* Fe2PtMn9 (space group P4/mmm, tetragonal): WC density of states N(E) averaged over approximately E_F ± 0.4 eV 1.417 states/eV per atom